Simulation summary

rhombohedral K₆CdAs₂Se (R3̄m) by r2SCAN+rVV10 => incompressibility 17 GPa
tetragonal ZnGa₂SnAs₄ (I4̄2m) by r2SCAN+rVV10 => incompressibility 70 GPa
Cu2Sb-type MnAlGe (P4/nmm) by r²SCAN => incompressibility 110 GPa
cubic RhAsSe (P2₁3) by r2SCAN+rVV10 => incompressibility 149 GPa
TmHfN2 (P63/mmc) by r²SCAN => incompressibility 230 GPa
monoclinic Zr₈O₃N (C2/m) by r²SCAN => incompressibility 171 GPa
tetragonal CuBe₄O₅ (P4₂/mmc) by r2SCAN+U => incompressibility 213 GPa
rhombohedral GaS (gallium(II) sulfide) (R3̄m) by r2SCAN+rVV10 => incompressibility 36 GPa [lab value: GaS (P63/mmc): bulk modulus = 37 GPa]
trigonal Sr₅BiCuTi₅O₁₈ (P3) by r²SCAN => incompressibility 142 GPa
hexagonal Li₂WN₂ (P6₃/mmc) by r²SCAN => incompressibility 151 GPa
Ni2W(CN)8 (I4/mcm) by r²SCAN => incompressibility 37 GPa
YTc3B2 (P6/mmm) by r²SCAN => incompressibility 210 GPa
cubic ZnNi₆O₈ (Fm3̄m) by r²SCAN => incompressibility 177 GPa
hexagonal SrIn₂P₂ (P6₃/mmc) by r2SCAN+rVV10 => incompressibility 59 GPa
rhombohedral Be₂TiO₄ (R3̄) by r²SCAN => incompressibility 156 GPa
tetragonal Na₆Ag₄Mg₅Si₅O₂₀ (I4̄) by r2SCAN+rVV10 => incompressibility 94 GPa